Calculated properties

AgMg(110) on In2O3(110) (bixbyite structure) was studied in r²SCAN+rVV10 (remark: this method failed its lab check), where its work of separation (WoS) equals 1.75 J/m2, its metal–substrate work of adhesion W$_{a}$ (not exceeding 2σ_metal) equals 1.75 J/m2 and its contact angle (CA) equals 53 deg.
Within r²SCAN+rVV10 with HSE06 band edges, the rhombohedral Sr$_{2}$NI(10$\bar{1}$1)/tetragonal AgAlS$_{2}$(110) heterojunction is found to have a valence band offset E$_{v}$(Sr$_{2}$NI) − E$_{v}$(AgAlS$_{2}$) of 1.88 eV and a conduction band offset E$_{c}$(Sr$_{2}$NI) − E$_{c}$(AgAlS$_{2}$) of 1.49 eV.